Simulation summary

rVV10 predicts that Pb₃S₂Se (space group Immm, no. 71) has a calculated energy gap of 0.39 eV.